Simulation summary

NaH in Fm-3m | HSE06 hybrid DFT | calculated Eg 4.87 eV
rhombohedral lithium palladium silicide (Li6Pd2Si) in R-3m, rhombohedral | r2SCAN meta-GGA | calculated Eg 0.00 eV
chalcopyrite zinc tin phosphide | an optimally tuned hybrid with spin-orbit coupling | calculated Eg 1.62 eV [experiment: band gap 1.45 eV (chalcopyrite)]
triclinic silver zinc gallium sulfide (AgZn3GaS5) in P1, triclinic | HSE06 hybrid DFT | calculated Eg 2.91 eV